Within r2SCAN+rVV10, RuO4 adsorbed on a full inhibitor layer of octylphosphonic acid (bound by OctPO3H2 → PC8H18O3* + ½ H2; 5.7 per nm²), less one molecule per cell, on Ru (0001), bare (1.57 nm² of surface per supercell) (remark: not checked against measurements; the adsorbed precursor is ionized, so this holds only at about one per cell; the reference layer relaxed to a lower form) is found to have a molecular adsorption energy (negative if bound) of -1.30 eV.